Calculated properties

MACE-MPA-0 (machine-learned potential) run on Zn2PBr in P-4m2, neutral antisite P on the Zn sublattice, vs. pure elements, 32 atoms/cell finished: defect formation energy = 1.4 eV
r²SCAN+rVV10+SOC run on Pb8S5Se3 in P-1, neutral S vacancy (site 2 of 3), 32-atom cell, from the pure elements (remark: doubtful: it includes the strain energy of another functional's geometry) finished: defect formation energy = 2.2 eV
PBEsol run on Pd3Ti5 in P4/mmm, neutral antisite Pd on the Ti sublattice (site 2 of 3), Ti-rich environment, 32 atoms per supercell finished: defect formation energy = 1.4 eV
PBEsol run on IrWHf2O8 in Cmmm, neutral vacant O site (next to 2 Hf and 1 Ir), vs. pure elements, 24 atoms/cell (remark: doubtful) finished: defect formation energy = 4.5 eV
HSE06 run on Cu5Pt6As in Immm, neutral antisite Pt on the Cu sublattice (site 1 of 3), vs. pure elements, 36 atoms/cell (remark: doubtful: it includes the strain energy of another functional's geometry) finished: defect formation energy = 0.2 eV
r2SCAN run on Al4Pd4Ca3 in I-42m, neutral vacant Ca site, vs. pure elements, 33 atoms/cell finished: defect formation energy = 2.7 eV
PET-OMat-S (machine-learned potential) run on Ga3AsSb2 in Pmm2, neutral vacant Sb site (site 2 of 3), vs. pure elements, 24 atoms/cell finished: defect formation energy = 2.4 eV
r²SCAN+rVV10 run on PbCd3SSe3 in Pmm2, neutral Se-on-Pb antisite, 32-atom cell, from the pure elements (remark: doubtful: it includes the strain energy of another functional's geometry) finished: defect formation energy = 1.3 eV
PET-OMat-S (machine-learned potential) run on Hf2TiV2S10 in P-3m1, neutral Ti-on-V antisite, 45-atom cell, from the pure elements (remark: doubtful: it includes the strain energy of another functional's geometry) finished: defect formation energy = -1.5 eV
HSE06 run on Sn4In2CuAu in P3m1, neutral antisite In on the Cu sublattice, vs. pure elements, 32 atoms/cell (remark: doubtful: it includes the strain energy of another functional's geometry) finished: defect formation energy = 0.5 eV
r2SCAN run on Ge4Si3 in I-4m2, neutral H in an interstitial position, Si-rich environment, 28 atoms per supercell finished: defect formation energy = 1.7 eV
HSE06 run on La2GeMoO8 in I-4, neutral vacant Ge site, vs. pure elements, 48 atoms/cell (remark: doubtful: it includes the strain energy of another functional's geometry) finished: defect formation energy = 11.4 eV
MACE-MPA-0 (machine-learned potential) run on Fe6SiGe2 in P31m, neutral Fe vacancy (4-fold site), 27-atom cell, from the pure elements finished: defect formation energy = 0.9 eV
SG4 run on Pb4S2SeTe in Pm, neutral antisite S on the Se sublattice, vs. pure elements, 32 atoms/cell (remark: doubtful: it includes the strain energy of another functional's geometry) finished: defect formation energy = 0.2 eV
SevenNet-0+D3(BJ) (machine-learned potential) run on GaBiSe3 in P-1, neutral F in an interstitial position, vs. pure elements, 30 atoms/cell finished: defect formation energy = -2.4 eV
PET-MAD-S 1.6 (machine-learned potential) run on SnPb4S4Se in C2/m, neutral vacant S site (next to 6 Pb), vs. pure elements, 30 atoms/cell finished: defect formation energy = 2.8 eV
rVV10 run on TiZrSe4 in C2/m, neutral vacant Se site (next to 2 Ti and 1 Zr), vs. pure elements, 36 atoms/cell finished: defect formation energy = 1.8 eV
r2SCAN run on AlAg7 in C2/m, neutral vacant Ag site (next to 12 Ag), Ag-rich environment, 32 atoms per supercell finished: defect formation energy = 0.9 eV
PBEsol run on Zn3HgS2Se2 in P3m1, neutral vacant S site (site 2 of 4), vs. pure elements, 48 atoms/cell finished: defect formation energy = 1.4 eV
rev-vdW-DF2 run on TaIrRh in P63/mmc, neutral Ir vacancy, 36-atom cell, from the pure elements (remark: doubtful: it includes the strain energy of another functional's geometry) finished: defect formation energy = 2.6 eV
r2SCAN run on Cd8S5SeTe2 in Pmm2, neutral vacant Cd site (site 1 of 6), vs. pure elements, 32 atoms/cell (remark: doubtful) finished: defect formation energy = 3.1 eV
PBEsol run on AuPdRhZr in Pmmm, neutral vacant Pd site, vs. pure elements, 32 atoms/cell finished: defect formation energy = 2.3 eV
LDA run on Ga3InPAs3 in R3m, neutral vacant Ga site (site 2 of 3), vs. pure elements, 32 atoms/cell (remark: doubtful: it includes the strain energy of another functional's geometry) finished: defect formation energy = 3.6 eV
PET-MAD-S 1.6 (machine-learned potential) run on Al4MgCa in F-43m, neutral vacant Al site, vs. pure elements, 48 atoms/cell finished: defect formation energy = 1.1 eV